First-principles data

| compound | symmetry | case | method | electron affinity [eV] |
|---|---|---|---|---|
| Cs2AuH5 | I4mm | (1 0 0) facet, 12.4-Å-thick slab | r2SCAN | 1.48 |